Calculated properties

Si2Te, bismuth-on-tellurium substitution in a sheet, 1 in 8 / r²SCAN / workfunction: 4.1 eV
OsBiSe (010) surface (space group P21/c), 9.6 Å film / HISS / workfunction: 4.6 eV
Co2PdNi (11-20) surface (space group P-6m2), 3.8 Å film / r²SCAN / workfunction: 4.4 eV
Mn3P (001) surface (space group Cmcm), 6.9 Å film / r²SCAN (remark: not the ground state) / workfunction: 3.8 eV
TaPt (110) surface (space group P4/nmm), 14.2 Å film / HSE12s / workfunction: 4.8 eV
SrPdP (11-20) surface (space group P-6m2), 8.2 Å film / HSE06 / workfunction: 3.4 eV
CoPtNi2 (100) surface (space group I-4m2), 9.0 Å film / PBEsol / workfunction: 5.1 eV
TiMoAl2 (space group Imm2), (010) surface, 8.4 Å film / HSE06 / workfunction: 4.3 eV
ScAsTe, slab model of the (010) surface, about 8 Å thick (on the ordered crystal's own axes) / PBEsol / workfunction: 4.4 eV
ZrIrAs (space group Imm2), (100) surface, 4.1 Å film / r2SCAN+rVV10 / workfunction: 4.4 eV
Fe2TlS2 (100) surface (space group I4/mmm), 3.6 Å film / r²SCAN / workfunction: 4.6 eV
Ta2Mo (space group P4/nmm), (001) surface, 9.8 Å film / PBEsol / workfunction: 4.3 eV